DFT results

DFT-r2SCAN predicts that SrPd$_2$Ag$_3$ intermetallic [P6/mmm] has a width of hyperbolic range of 0.00 eV and a mean interband ε2 from 800 to 2500 nm of 25.
DFT-r2SCAN gives Y$_6$ZnAl$_5$ intermetallic [Cmmm] a width of hyperbolic range of 0.00 eV and a mean interband ε2 from 800 to 2500 nm of 17.